DFT results

the reaction 10/3 NbSi2(s) + NbCp(CO)4(g) → 2 SiO2(s) + 13/3 NbC(s) + 14/3 SiC(s) + 5/2 H2(g) by RPBE//rev-vdW-DF2 (remark: this method missed its lab check, putting depositions too far uphill) => ΔE_elec of reaction -9.49 eV, reaction free energy ΔG(T = 200 °C, pi = 1 bar for each gas) -9.80 eV, reaction free energy ΔG(T = 300 °C, pi = 1 bar for each gas) -9.73 eV, reaction free energy ΔG(T = 400 °C, pi = 1 bar for each gas) -9.67 eV
zinc-blende GaP (F-43m), interstitial P, charge +1, Cs symmetry, local vibrational mode: the highest of 6 found about its light atoms by r2SCAN (remark: further local modes may be missing) => KE(defect P)/KE(mode) 0.50, fractional contribution to the mode's kinetic energy from one P neighbor 2.19 Å from the defect P (top contributor of 2 such neighbors) 0.24, fraction of the mode's kinetic energy on a P atom 2.19 Å from the defect P (smaller fraction of 2 such atoms) 0.23, angle between ⟨110⟩ and the displacement of the defect P atom 0 degrees
wurtzite AlN with substitutional Be on 18.8% of cations, charge-compensated by N vacancies on 6.25% of the N sublattice, unstressed, disorder represented by a single Al39Be9N45 quasirandom cell by r2SCAN => √(C33^D/ρ) 10.74 km/s
solid Li2(diglyme)(hfac)2(H2O), molecular solid, space group P-1, 2 f.u. per primitive cell, ordered approximation to the disordered crystal by r2SCAN-D4//rev-vdW-DF2 (remark: the same calculation in rev-vdW-DF2 missed its lab check on differences between like compounds) => static sublimation energy without vibrational contributions 170.5 kJ/mol, estimated sublimation enthalpy ΔH_sub at 298 K (static ΔE_sub − 2RT) 165.5 kJ/mol, change in D4 dispersion energy on sublimation (static, gas minus crystal) 74.4 kJ/mol
gaseous SnCl3(NC4H8)⁻, doublet, anion of: trichloro(pyrrolidino)tin by ωB97X-D3(BJ) => Hirshfeld charge q(Sn) 0.39 e, minimum Hirshfeld charge on a single Cl atom -0.36 e, highest Hirshfeld charge on any Cl atom -0.33 e, Hirshfeld charge on the pyrrolidino ligand -0.34 e, Hirshfeld atomic spin population of tin 0.47, lowest Hirshfeld spin population on a single Cl atom 0.09
organosilicate glass (SiCOH) with CH2 as a quarter of its bridges (modelled as Si32C16O48H32), one Ar atom, at one cell's lowest site, centred 2.75 Å from the nearest atom of the undisturbed glass, closest contact Ar to H 2.85 Å, at rest by r2SCAN+rVV10 (remark: the glass is a bond-switching model) => rigid-host harmonic ω_max of the guest 70 cm^-1, ω_harm of the guest (2nd highest mode, fixed host) 60 cm^-1, rigid-host harmonic frequency ω of guest mode 3 (in descending order of frequency) 30 cm^-1
the gas-phase reaction Ta(nPr)F4 → TaHF4 + propene by PBE0-D3(BJ) (remark: not checked against measurements; the saddle lies below the separated products) => single-step enthalpy barrier at 298 K 129.7 kJ/mol, ΔS‡ (298 K, 1 bar), one step -13 J/(mol K)
the reaction Ru(chd)(CO)3* → Ru(chd)(CO)2* + CO* on Ru(0001) precovered with 7.5 NH per nm², 1.59 nm² cell, chd: 1,3-cyclohexadiene by harmonic transition-state theory on optB88-vdW//rev-vdW-DF2 (remark: the same calculation in rev-vdW-DF2 missed its lab check on clean surfaces' barriers; may be too fast, as any rise to the separated fragments isn't counted) => log10 of the forward rate constant in s⁻¹ at 200 °C 12.7, log10 of the forward rate constant in s⁻¹ at 300 °C 12.7, log10 of the forward rate constant in s⁻¹ at 400 °C 12.7, log₁₀ of the reaction probability per gas-surface collision at 300 °C, without blocking by the layer 0.0
isolated neutral Xe–Ta atom pair, lowest-energy state found, classical scattering from the repulsive branch, as a function of c.m. collision energy by scalar-relativistic Hartree-Fock (remark: not checked against measurements) => momentum-transfer cross section at 100 eV 6.16 Å², momentum-transfer cross section at 300 eV 3.86 Å², momentum-transfer cross section at 1000 eV 2.15 Å², momentum-transfer cross section at 3000 eV 1.20 Å²
bare (0001) surface of α-Al2O3, reaction MoCl5 → MoCl4* + Cl* (dissociative adsorption), surface supercell of 1.37 nm² by RPBE//r2SCAN+rVV10 (remark: not checked against measurements) => adsorption energy of the reactant before it reacts (negative values mean binding) -1.97 eV, product energy referenced to the separated reactants, at the energetically preferred site found -1.71 eV
Si(100)(2×1)-F, one F atop each dimer atom, etch step F2(g) → F (on a further Si and a further Si) + F (on the site's own Si), with the surface's Si-Si parted (the first reaction of F2 near the Si-Ge back bond of (*Ge)2SiF2; once the site has reacted with 1 F2; Ge in place of three of the site's Si neighbours), cell area 1.18 nm² by transition-state theory on r2SCAN+rVV10 (remark: this method missed its lab check on barriers; another bond may react more easily; the saddle may be that of another motion) => log10 of the gas-surface reaction rate per open site in s⁻¹ at 1 Torr and 25 °C, gas phase as the initial state 4.7, log10 of the gas-surface reaction rate per open site in s⁻¹ at 1 Torr and 250 °C, gas phase as the initial state 4.0, log10 of the gas-surface reaction rate per open site in s⁻¹ at 1 Torr and 600 °C, gas phase as the initial state 3.8, log10 of the rate coefficient in s⁻¹ for crossing the activation barrier from the adsorbed state, 25 °C 11.5, log10 of the rate coefficient in s⁻¹ for crossing the activation barrier from the adsorbed state, 250 °C 11.7
gas-phase reaction AlH2Et → AlH2 + Et by r2SCAN-D4//PBE0-D3(BJ) (remark: not checked against measurements) => bond dissociation enthalpy, ΔH_298 290.0 kJ/mol
amorphous oxide of Ga and Zn in the atomic ratio 1:5, Zn atom (bonded to 4 O; 2.80 Å from the defect) at interstitial H (charge +1; as a hydroxyl; nearest metals Zn at 2.4 Å, Zn at 2.6 Å, Zn at 2.6 Å, Zn at 2.6 Å and Zn at 2.7 Å) by HSE06 on r2SCAN geometries (remark: such values missed their lab check; a learned potential made the glass; the sign means little, as η is near 1) => ⁶⁷Zn C_Q 18.0 MHz
MoF4* on Mo(110) by rev-vdW-DF2 (remark: this method missed its lab check on binding energies) => Gibbs free energy change on adsorption (harmonic) at 200 °C and 10 Pa -2.81 eV, Gibbs free energy change on adsorption (harmonic) at 300 °C and 10 Pa -2.50 eV, Gibbs free energy change on adsorption (harmonic) at 400 °C and 10 Pa -2.20 eV
amorphous-phase InGaZnO4, In atom (bonded to 4 O and 1 H; to 5 O without the defect; 2.00 Å from the defect) at an O vacancy holding one H (charge +1; as H on metal; the missing O was bonded to 3 In and 1 Zn; nearest metals Zn at 1.8 Å, In at 2.1 Å, In at 2.4 Å, In at 2.5 Å and Ga at 3.6 Å) by r2SCAN (remark: not checked against measurements; a learned potential made the glass; without the cell's charged background, about 0.2 eV higher per unit of positive charge; with the core hole its sign may differ) => In 1s binding energy shift in the initial-state approximation, relative to the In mean in the pristine film 0.74 eV, In 1s BE shift (initial state only, same atom, defective minus pristine) 0.48 eV
decomposition of adsorbed CH2OH to adsorbed CHOH and adsorbed H on the silicon-terminated (10-11) face of hexagonal MoSi2 by RPBE//rev-vdW-DF2 (remark: the surface itself rearranges) => ETS − EIS, with the adsorbed reactant as initial state 0.92 eV